DFT results

- amorphous SiO$_2$ slab bearing 4.1 OH per square nanometer of surface, band of the Si-O stretch of OH bonded to Si (mixed with the bend of OH bonded to Si; motion of the slab's own bonds; the higher in wavenumber of 2 such; 2 modes per cell) at the reacting site after the step O-H* + Si(nPr)(OMe)3 → O-Si(OMe)3* + C3H8, 1.5 nm² cell: r2SCAN+rVV10 (remark: one small patch, and a learned potential made the glass; the product may have lower forms) average interatomic distance in the bonds that stretch 1.607 Å, axial component of the bond's Cartesian interatomic force constant 29.5 eV/Å², contribution of the assigned motion to the band 57 %
- hydroxylated hexagonal La2O3(0001), with 10.0 OH per nm², band of the O-H stretch of weakly hydrogen-bonded OH bonded to two La (one mode per cell) at the reacting site before the step O-H* + MoO2Cl2 → O-MoO2Cl* + HCl, 1.2 nm² cell: rev-vdW-DF2 (remark: one of several forms of this termination) average interatomic distance in the bonds that stretch 0.972 Å